Simulation summary

| crystal | space group | case | functional | remark | result |
|---|---|---|---|---|---|
| zinc-blende InP | F4̄3m | V(P)-Mg(In) associate, charge +1, spin 1/2, about C3v symmetry, nucleus: P with 4 In at 2.55 to 2.56 Å, 6.31 Å from the atom with the most spin, mean of 6 alike | r2SCAN on HSE06 geometries | this charge is never the stable one | net spin on the atom (in its Voronoi cell) 0.005 electrons |
| clean Co(0001) | - | ordered monolayer of the phosphonic acid C18H39O3P (R-PO(OH)2 → RPO3H* + ½ H2, R = octadecyl), Γ = 3.17 molecules nm⁻², 1/cell | BEEF-vdW on rev-vdW-DF2 geometries | this kind of calculation missed its lab check; such changes were mostly too negative | change in work function on coating -0.94 eV |
| Mo substituting for Co at the Σ5 (310)[001] symmetric tilt grain boundary in fluorite CoSi2 | - | 1.12 solute atoms per nm² | LAK + Landauer transport | the same calculation in r2SCAN missed its lab check on pure metals' clean boundaries; a lower structure may exist; a lower, rearranged form isn't counted; may not be converged | specific resistance added to the clean boundary's 0.3 fΩ m²; specific resistance 2.77 fΩ m²; mean electron reflection probability 68.5 %; Landauer conductance per area 0.2476 ×10¹⁵ S/m² |
| CH₃NCH₂/Mo₃Si(110) (Si-terminated, Si precoverage 11.8 nm⁻²) | - | lateral cell area: 1.35 nm² | RPBE//rev-vdW-DF2 | the same calculation in rev-vdW-DF2 missed its lab check on clean surfaces | adsorption energy (negative if bound) -1.03 eV; change in adsorption energy from the clean surface (positive if weaker) -0.34 eV |